When a B2Ir11RhSc2Sn2(111) slab [Cm] is calculated with r²SCAN, the surface energy σ is 2.24 J m⁻².

We ran r²SCAN+rVV10 on P3Sc2Y2Zr [P4/nmm] and found that its highest magnetic moment on any atom is 0.62 Bohr magnetons, its saturation magnetisation μ_0M_s is 0.00 T and its magnitude of the spin polarisation of the Fermi-level density of states is 0.00 %.

When the (312) surface of Cr3TeSe2 [Cmcm] is calculated with r²SCAN+rVV10, the surface energy σ is 0.68 J m⁻².

When Ge2ReO6 [P-31m] is calculated with r²SCAN, the ΔE vs. competing phases is 110 meV/atom.

When O3SiZn [R3c] is calculated with r²SCAN, the bulk elastic modulus is 263 GPa. In experiments on O3SiZn (ilmenite), the bulk modulus is 216 GPa (K' assumed 4, static compression XRD).

When AlPdScTe5 [P-3m1] is calculated with r²SCAN+rVV10, the calculated energy band gap is 0.00 eV.

We ran r²SCAN on the (10-10) surface of Mn2GeC [P63/mmc] and found that its surface energy σ is 1.35 J m⁻².

We ran r²SCAN on Cr8B [P63mc] and found that its magnetic moment per atom is 0.00 μ_B/atom.

When Bi2O3 [P42] is calculated with r²SCAN, the modulus of rigidity (G) is 8 GPa and the Young's modulus E is 20 GPa. When Bi2O3 (β (tetragonal)) is measured, the Young's modulus is 90 GPa (490 nm film on fused quartz, (021) oriented, nanoindentation).

When a SbSe7Sn4(001) slab [Cm] is calculated with r²SCAN+rVV10, the surface energy σ is 0.22 J m⁻².

When O5SiSn2Zn [P212121] is calculated with r²SCAN+rVV10, the ΔE_f is -1.97 eV atom⁻¹.

When CrK2O24Os3Sr6Ti4 [R-3m] is calculated with r²SCAN+U, the bulk elastic modulus is 188 GPa.

We ran r²SCAN+U on CuNi2O5Pt [C2/m] (remark: the magnetic order is undecided) and found that its magnetic moment per atom is 0.00 μ_B/atom.

We ran r²SCAN on Ge2N [Pm] and found that its magnetic moment per atom is 0.00 μ_B/atom.

When Ni3O4 [Cmmm] (transition: Néel) is calculated with HSE06 fit to orders, the T_N^MF (HSE06, energy mapping) is 379 K, the θ_CW (HSE06, fit to magnetic configurations) is -393 K, the magnon band width W_mag (HSE06 fit to spin configurations) is 103 meV and the magnon velocity from HSE06 energy mapping is 37.5 km s⁻¹.

When MgSe5Si2 [I-42d] is calculated with r²SCAN+rVV10, the V/N is 25.9 Å³ per atom.

When Ag2HfSiO5 [P21/c] is calculated with r²SCAN, the calculated min. direct gap is 1.83 eV.

We ran r²SCAN on CCrTi3 [P4/mmm] and found that its V/N is 14.0 Å³ per atom.

When Al2Fe3Ga [C2/m] is calculated with r²SCAN, the calculated density is 6.31 g/cm³ and the ΔE vs. competing phases is -4 meV/atom.

When F27Ge4NO2Sc4 [P1] is calculated with HSE06, the calculated min. direct gap is 2.74 eV and the calculated E_g^SOC is 2.74 eV.

When Ga3NiO3 [P-3m1] is calculated with r²SCAN, the V/N is 13.0 Å³ per atom.

When AuFe3 [Pm-3n] is calculated with r²SCAN, the bulk elastic modulus is 161 GPa.

When Hf2Te5 [P21/m] is calculated with r²SCAN+rVV10, the calculated density is 7.76 g/cm³, the ΔE vs. competing phases is 16 meV/atom, the cohesive energy is 4.53 eV atom⁻¹ and the Fermi-level density of states is 0.08 per eV per atom.

We ran HSE06 on GeS3Tl2 [Cmc21] and found that its calculated min. direct gap is 2.06 eV.

When AlN5Ni2Zr2 [R3m] is calculated with r²SCAN (remark: the magnetic order is undecided), the highest magnetic moment on any atom is 1.48 Bohr magnetons, the saturation magnetisation μ_0M_s is 0.40 T, the magnitude of the spin polarisation of the Fermi-level density of states is 100 % and the min(E_non-FM) − E_FM is 1 meV per magnetic atom.

We ran r²SCAN+rVV10 on marcasite-type NiSe2 [Pnnm] and found that its ΔE_f is -0.34 eV atom⁻¹. As measured, NiSe2 (Pa-3) has a formation enthalpy of -108.78 kJ/mol.

When CMn3Ti3 [Fd-3m] is calculated with r²SCAN, the bulk elastic modulus is 90 GPa.

When a HfN2(111) slab [I4/mcm] is calculated with r²SCAN, the work function Φ is 4.53 eV.

We ran r²SCAN with spin-orbit coupling on As2BiGeIn3Sn [R3m] and found that its r²SCAN bandgap E_g with SOC is 0.00 eV.

We ran r²SCAN+U on Ni3O8Pa2 [C2/m] and found that its calculated energy band gap is 2.73 eV.

When B4MoY [Pbam] is calculated with r²SCAN+rVV10, the bulk elastic modulus is 224 GPa.

When Mo2Fe2IrPt2 [I4/mmm] is calculated with r²SCAN (remark: the magnetic order is undecided), the magnetic moment per atom is 0.95 μ_B/atom.